DFT results

Formula  Space group  System  Theory  Result  observed
rhombohedral Sb  R-3m  (0001) surface  rev-vdW-DF2  WF 4.4 eV  Sb (R-3m): work function 4.55 eV (polycrystal, preferred literature value)
tetragonal Zr2Ge  I4/mcm  (103) face  DFT (LDA)  WF 3.9 eV  -
monoclinic Na3Mg2SbS6  C2/m  (010) face  DFT-r2SCAN  surface energy 0.5 J m-2  -
cubic W15Mo16Mn  F-43m  -  DFT-r2SCAN  density 14.37 g/cc; signed distance to the hull of all other phases (positive above) 22 meV/atom; cohesive energy Ec 6.64 eV per atom; total DOS at the Fermi energy 0.43 per eV per atom  -